First-principles data

Calculations on tetragonal PbCdO2 in P4mm, tetragonal (at 1.5 gigapascals) with DFT-PBE (remark: doubtful) yield an orientationally averaged effective hole mass (harmonic average) of 0.549 mₑ.
With PET-OMat-S (machine-learned potential), we obtain for tetragonal NiCoFe2 in P4/mmm, tetragonal (under biaxial strain of -1% in the (100) plane) a total energy per atom referenced to zero strain of 0.243 meV per atom and an average of the two in-plane principal stresses (tension taken as positive) of -0.357 GPa.
With MACE-MPA-0 (machine-learned potential), we obtain for monoclinic NbTa2CN2 in Pm, monoclinic a lowest zone-center optical phonon frequency (negative if imaginary) of 81.54 1/cm.
Calculations on K2IBr in P4/mmm with SevenNet-0 (machine-learned potential) (remark: without LO-TO splitting) yield a highest Γ-point phonon frequency of 125 1/cm.